Computed values

WS3 [No. 113] by RPBE → D(E) averaged from about 0.4 eV below to about 0.4 eV above E_F 0.594 states/eV per atom
Nb2CN [No. 6] by DFT-r2SCAN → D(E) averaged from about 0.4 eV below to about 0.4 eV above E_F 0.342 states/eV per atom
FeCoNi2 [No. 47] by rev-vdW-DF2 (remark: not the ground state) → D(E) averaged from about 0.4 eV below to about 0.4 eV above E_F 1.681 states/eV per atom, maximum atom-resolved spin moment 2.287 μB
Hf3CN2 [No. 12], (001)-plane biaxial strain: -3% by DFT-r2SCAN → D(E) averaged from about 0.4 eV below to about 0.4 eV above E_F 0.231 states/eV per atom, E(ε) − E(0) 47.09 meV atom⁻¹, average in-plane normal stress (+ tensile, − compressive) -22.35 GPa
HfSi [Cmmm], started as Cmmm by MS2 → D(E) averaged from about 0.4 eV below to about 0.4 eV above E_F 0.493 states/eV per atom
Sr2HfFeO6 [No. 225], ISPIN = 1 by DFT-PBE (remark: doubtful) → D(E) averaged from about 0.4 eV below to about 0.4 eV above E_F 0.620 states/eV per atom
filled skutterudite LaFe4Sb12, (111)-plane biaxial strain: +1.5% by PW91 → D(E) averaged from about 0.4 eV below to about 0.4 eV above E_F 0.364 states/eV per atom
NbMo3S8 [Imm2], +1% biaxial strain in the (001) plane by PBE+D3(BJ) (remark: doubtful) → D(E) averaged from about 0.4 eV below to about 0.4 eV above E_F 0.242 states/eV per atom
Pb2Cd3ZnSe6 [P4/mmm], at 2 GPa by DFT-PBEsol → D(E) averaged from about 0.4 eV below to about 0.4 eV above E_F 0.186 states/eV per atom
rhombohedral boron subnitride B13N2, external pressure of 8 GPa by r2SCAN+rVV10 → D(E) averaged from about 0.4 eV below to about 0.4 eV above E_F 0.175 states/eV per atom
Ta5MoC3N3 [No. 44] by DFT-PBEsol → D(E) averaged from about 0.4 eV below to about 0.4 eV above E_F 0.262 states/eV per atom
Al3V3N8 [No. 174], +1.5% shear deformation between [1-100] and [0001] by DFT (LDA) (remark: doubtful) → D(E) averaged from about 0.4 eV below to about 0.4 eV above E_F 0.166 states/eV per atom